Q: What does DFT-PBEsol give for Al<sub>3</sub>PAsSb (C222)?
A: The formation energy is -0.33 eV per atom.

Task: estimate the DFT-PBEsol result for Ba<sub>4</sub>N<sub>2</sub>Se (Cmcm).
Answer: formation energy -0.92 eV per atom

Task: estimate the DFT (r2SCAN) result for PdY (Cmcm).
Answer: formation energy -0.95 eV per atom
Experiment gives PdY (phase not stated) a formation enthalpy of -190 kJ/mol (298 K, high temperature calorimetry).

Task: estimate the DFT-PBEsol result for AlIn<sub>2</sub>As<sub>2</sub>P (Cm).
Answer: formation energy -0.29 eV per atom

Q: What does DFT-PBEsol give for In5AlN5As (P3m1)?
A: The formation energy is -0.08 eV per atom.

Q: What does r²SCAN+SOC give for ordered FrCs<sub>1.5</sub>Rb<sub>0.5</sub>H<sub>3</sub> (Cm)?
A: The formation energy is -0.24 eV per atom.

Q: What does DFT (r2SCAN) give for TiRu2Al3 (Pm)?
A: The formation energy is -0.52 eV per atom.

Task: estimate the DFT (LDA) result for TlHSe (P-1) (remark: doubtful: it relaxed to a cell whose proportions differ from the given one's by over 8%).
Answer: formation energy -0.12 eV per atom

Q: What does PET-MAD-S 1.6 (machine-learned potential) give for ZrWSn2S8 (C2/m)?
A: The formation energy is -0.84 eV per atom.

Q: What does DFT-PBEsol give for Hf4N4SO (Cmmm)?
A: The formation energy is -1.87 eV per atom.

Q: What does PBEsol+D3 give for ordered BaZnSi<sub>0.5</sub>Sn<sub>0.5</sub> (P-6m2)?
A: The formation energy is -0.42 eV per atom.

Task: estimate the HSE06+D3(BJ) result for Pt<sub>2</sub>ZrS<sub>3</sub>Se<sub>3</sub> (P3m1).
Answer: formation energy -0.84 eV per atom

Task: estimate the r²SCAN-L result for VTi<sub>3</sub>C<sub>4</sub> (Pm-3m).
Answer: formation energy -0.89 eV per atom

Task: estimate the optB88-vdW result for PbMnO<sub>3</sub> (R-3) (remark: doubtful: it includes the strain energy of another functional's geometry).
Answer: formation energy -1.74 eV per atom

Task: estimate the WC result for ZrVN (P3m1).
Answer: formation energy -1.06 eV per atom

Task: estimate the hybrid DFT (HSE06) result for Ir<sub>3</sub>Nb (Pm-3m).
Answer: formation energy -0.81 eV per atom

Task: estimate the LAK result for SrH<sub>2</sub>PbO<sub>2</sub>Br<sub>2</sub> (Cm) (remark: doubtful: it includes the strain energy of another functional's geometry).
Answer: formation energy -1.82 eV per atom

Q: What does HSE06+D3(BJ) give for Hf3ZrS2Se4Te2 (Cm)?
A: The formation energy is -1.47 eV per atom.

Q: What does PET-MAD-S 1.6 (machine-learned potential) give for Sn<sub>2</sub>Ca<sub>2</sub>GeP (P4mm)?
A: The formation energy is -0.57 eV per atom.

Q: What does DFT-PBEsol give for MoNi3 (Pm-3n)?
A: The formation energy is -0.06 eV per atom.

Task: estimate the MACE-MPA-0 (machine-learned potential) result for CaIrCuSi2 (I-4m2).
Answer: formation energy -0.61 eV per atom

Task: estimate the hybrid DFT (HSE06) result for ZnPb<sub>2</sub>SeTe<sub>2</sub> (I-4m2).
Answer: formation energy -0.37 eV per atom

Task: estimate the DFT (r2SCAN) result for AlCoRu (Cmcm).
Answer: formation energy -0.25 eV per atom

Task: estimate the PET-OMAD-S (machine-learned potential) result for CdMg3Se2STe (Cm).
Answer: formation energy -0.99 eV per atom